Computed values

At the r2SCAN molecular dynamics level, the recoil ejection of NH from the surface of β-Si₃N₄(0001) with 6.0 F per nm² and 6.0 NH per nm² (kick 25° from the outward normal at a random open azimuth to the group NH as a whole, which has 2 N-Si bonds to the surface and whose N lies 1.32 Å below the highest atom, 1.50 nm² cell at 0 K, one trajectory after a recoil of 11.47 eV) shows a Δz of NH at 63.46 fs of 3.51 Å.